First-principles data

r2SCAN+rVV10 gives a free-standing (110) film of 8 cation layers cut from polar orthorhombic (Pca21) ZrO2 (polar axis c, with 3 × (O added as a peroxide) on each face per 37 Å² cell) (remark: not checked against measurements) an interlayer relaxation between cation layers 1 and 2 relative to the bulk (numbered from the surface, averaged over both faces) of 0.1 %, an interlayer relaxation between cation layers 2 and 3 relative to the bulk (numbered from the surface, averaged over both faces) of -0.2 %, an interlayer relaxation between cation layers 3 and 4 relative to the bulk (numbered from the surface, averaged over both faces) of 0.2 % and an interlayer relaxation between cation layers 4 and 5 relative to the bulk (numbered from the surface, averaged over both faces) of -0.3 %.